compound & system & functional & remark & result \\
\hline
amorphous In2O3 & In atom (with a share of the trapped electrons; neighbours O at 2.08, 2.13, 2.17 and 2.59 Å; nearest metal In at 2.89 Å; 1.43 Å from the defect) at an O vacancy with one H 3.3 Å away (charge -1; as H on metal; the missing O was bonded to 3 In; the metals nearest to the vacant site are In at 1.4 Å, In at 1.9 Å, In at 2.3 Å, In at 3.1 Å and In at 3.8 Å) & HSE06 on r2SCAN geometries & such values missed their lab check, which had only other elements; a learned potential made the glass; metals trap two of the electrons, and in HSE06 such forms are almost never as stable as charge +1 & QCC C_Q for In-115 258 MHz; asymmetry parameter of the nuclear quadrupole interaction 0.71 \\
bare Rh(111) & ordered monolayer of the phosphonic acid C8H19O3P (R-PO(OH)2 → RPO3H* + ½ H2, R = octyl), 3.22 molecules per nm², 1 per cell & r2SCAN+rVV10 on rev-vdW-DF2 geometries & not checked against measurements & reaction energy per molecule relative to the uncoated surface and gas-phase molecules (negative = favorable) -2.34 eV; φ (uncoated substrate) 5.26 eV \\